First-principles data

Within SevenNet-0 (machine-learned potential), Pt substituting for Al in RuAl2 (space group Fddd) (1 in 16) is found to have a substitution energy of -0.46 eV. the Cs₂RhF₄Cl₂ (100) surface (space group I4/mmm) (3.5 Å thick) was studied in HSE06, where its specific surface energy equals 0.14 J m⁻². A P dopant on a Te site in ZrInTe (space group P4/nmm) (1/8 substitution) was studied in HSE06, where its density of states within about 0.4 eV of the Fermi energy equals 0.389 states/eV per atom. SrBi2S6 (space group P-31m) was studied in HSE06, where its volume per atom equals 28.0 Å3/atom. The (110) surface of LaZn4 (space group Cmcm) (21.3 Å film) was studied in HSE06, where its calculated E_gap equals 0.00 eV. A neutral vacancy on the Si sublattice in Pt₄GaSi (space group P4/mmm) (pure-element reservoirs, 24-atom supercell) was studied in HSE06 (remark: doubtful: it includes the strain energy of another functional's geometry), where its formation energy E_f equals 3.97 eV. Within r2SCAN, the Mg₂Y (001) surface (space group I4₁/amd) (20.6 Å thick) is found to have a mean nearest-neighbour (NN) spacing of 3.199 Å, a film thickness t from the outermost nuclear positions of 18.38 Å and a shortest nearest-neighbor distance of 3.079 Å. A neutral vacancy on the Co sublattice in ZrCoC (space group P6̄2m) (supercell size: 27 atoms) was studied in r2SCAN, where its density of states within about 0.4 eV of the Fermi energy equals 0.265 states/eV per atom, its spin polarisation of the electronic states near the Fermi level equals -2.60 %, its M_tot per cell equals 9.07 μ_B and its largest single-site spin moment (m_max) equals 1.345 μ_B.